DFT results

[SCAN] In2AlNAs2 [Imm2], +2.4% shear strain between [001] and [010]: theoretical E_g = 0.00 eV
[DFT-PBEsol] scandium tantalum cadmium arsenide ScTaCdAs [Pmmn, No. 59]: theoretical E_g = 0.00 eV
[DFT-PBE] paraelectric LN [R-3c, No. 167], -3% biaxial strain in the (11-20) plane, other dimensions held: theoretical E_g = 2.60 eV; vs measured: unstrained LiNbO3 (R3c): band gap 4.0 eV (approximate)
[DFT-HSE06] barium titanium ruthenium oxide Ba2TiRuO6 [P4/mmm, No. 123], -1.5% biaxial strain in the (001) plane: theoretical E_g = 0.00 eV
[DFT-PBE] scandium zinc indium oxide ScZnInO4 [R3m, No. 160]: theoretical E_g = 1.44 eV
[PW91] bismuth trichloride, two-dimensional (2D) nanosheet: theoretical E_g = 3.33 eV
[HSE06@PBE] BeCd4Zn3S8 [Pm]: theoretical E_g = 2.74 eV
[HSEsol] antiperovskite Ca3SnO, +1.2% shear strain between [001] and [110]: theoretical E_g = 0.34 eV
[DFT (LDA)] ruthenium niobium nitride RuNbN2 [P2/m, No. 10]: theoretical E_g = 0.00 eV
[AM05] barium strontium zirconium oxide BaSrZr2O6 [Amm2, No. 38]: theoretical E_g = 3.25 eV
[DFT (LDA)] Ca3GeS [Imma, No. 74]: theoretical E_g = 0.55 eV
[HSE06@PBE] ordered ZnS0.625Se0.375 [P3m1, No. 156], +2% biaxial strain in the (0001) plane: theoretical E_g = 2.48 eV
[DFT-HSE06] AlN [P63/mmc], at 2 GPa: theoretical E_g = 2.94 eV; vs measured: AlN (wurtzite, P63mc) at ambient pressure: band gap 6.3 eV (298 K)
[DFT-PBEsol] scandium zinc aluminum carbide ScZnAlC2 [P-4m2, No. 115]: theoretical E_g = 0.52 eV
[DFT-PBE] ordered In0.4Al0.6As [R3m, No. 160], +3% biaxial strain in the (0001) plane, other dimensions held: theoretical E_g = 0.53 eV
[DFT-PBE] Li3AgCl3Br [I4mm], -1% uniaxial strain along [110]: theoretical E_g = 2.41 eV